DFT results

compound & method & Ge-P distance (new bond in the first product) [Å] & Ge-P Mayer bond order (new bond in the first product) & Hirshfeld charge on the Ge in the first product [e] & H-H distance (new bond in the second product) [Å] & H-H Mayer bond order (new bond in the second product) \\
\hline
gas-phase conversion of GeH4 to GeH3PH2 via protonolysis by PH3 with release of H2 & ωB97X-D3(BJ) & 2.31 & 1.02 & 0.22 & 0.76 & 1.00 \\